First-principles data

Task: estimate the r2SCAN result for the (213̄1) twin boundary in hcp Ru with S solute (ground-state interstitial site, Γ = 1/0.93 atoms/nm²) (remark: this method missed its lab check).
Answer: energy of the segregated solute minus that of the solute on a substitutional site in bulk Ru -2.42 eV